DFT results

compound	system	method	remark	result
CNMe adsorbed on bare Cu(111)	intact molecule, surface coverage 1.14 nm^-2	rev-vdW-DF2	the same calculation in r2SCAN+rVV10 missed its lab check	E_ads (negative for stable adsorption) -1.26 eV
HfCp2Cl2 adsorbed on bare W(110)	intact molecule, surface coverage 0.88 nm^-2	vdW-DF2	the same calculation in r2SCAN+rVV10 missed its lab check; at best metastable, as a reacted form is lower in r2SCAN+rVV10	E_ads (negative for stable adsorption) -0.72 eV
SOCl₂-adsorbed hydroxylated anatase TiO₂ (001) surface, 4.7 terminal OH groups/nm²	intact molecule, surface coverage 0.78 nm^-2	HSE06-D3//r²SCAN+rVV10	not checked against measurements; the real surface's reconstruction is left out	E_ads (negative for stable adsorption) -0.67 eV
HF on H-terminated Si₀.₅Ge₀.₅(100)-(2×1), with one H per dimer atom	intact molecule, surface coverage 0.82 nm^-2	rev-vdW-DF2//r²SCAN+rVV10	not checked against measurements; one random arrangement of the alloy	E_ads (negative for stable adsorption) -0.20 eV
atomic H adsorbed on α-cristobalite SiO2(101) with 4.9 single silanols per nm²	coverage of 0.61 × 10¹⁴ cm⁻²	ωB97M-V//r²SCAN+rVV10	the same calculation in r2SCAN+rVV10 missed its lab check	E_ads (negative for stable adsorption) 0.02 eV; adsorption energy E_ads, with ½ E(H₂) as the adsorbate reference 2.38 eV
Ir(acac)3 adsorbed on Ir(111) precovered with 5.0 O per nm²	1.61 nm² cell, acac: acetylacetonate	rev-vdW-DF2	this method missed its lab check on clean surfaces	adsorption energy (negative values indicate binding) -1.65 eV; change in adsorbate binding energy from the clean surface (positive = weakened, negative = strengthened) 0.57 eV
2,2,6,6-tetramethyl-3,5-heptanedione (enol) adsorbed on bare Co(0001)	intact molecule, surface coverage 0.68 nm^-2	rev-vdW-DF2	the same calculation in r2SCAN+rVV10 missed its lab check	E_ads (negative for stable adsorption) -1.23 eV
EtNH2 adsorbed on β-Si3N4(0001) with 6.0 NH2 and 6.0 NH per nm²	intact molecule, surface coverage 0.67 nm^-2	r²SCAN+rVV10	not checked against measurements	E_ads (negative for stable adsorption) -0.40 eV
Br₂ on the Ru(0001) surface covered by one monolayer of H occupying fcc threefold hollows	intact molecule, surface coverage 0.99 nm^-2	vdW-DF2	not checked against measurements; at best metastable, as a reacted form is lower in r2SCAN+rVV10	E_ads (negative for stable adsorption) -0.36 eV
CH₃NCH₂ adsorbed on NiAl(110) exposing both Al and Ni atoms	-	rev-vdW-DF2	this method missed its lab check	adsorption energy (negative values indicate binding) -1.15 eV; formation energy referenced to gas-phase CH₄, NH₃ and H₂ 1.96 eV
SiCl₃N(CH₃)₂ on a ScSi(010) surface terminated by both Sc and Si atoms (indexed with c < a < b)	-	RPBE//rev-vdW-DF2	the same calculation in rev-vdW-DF2 missed its lab check; some starts fell apart, so it may be short-lived	adsorption energy (negative values indicate binding) 0.24 eV; formation energy relative to CH₄(g), NH₃(g), SiH₄(g), HCl(g) and H₂(g) 0.05 eV
Zr(NEtMe)4 adsorbed on amorphous Al2O3 with 7.2 OH per nm²	intact molecule, surface coverage 0.45 nm^-2	ωB97M-V//r²SCAN+rVV10	not checked against measurements; one small patch, and a learned potential made the glass; the surface is metastable, as it has a lower form; at best metastable, as a reacted form is lower in r2SCAN+rVV10; a bond of the surface opens	E_ads (negative for stable adsorption) -2.05 eV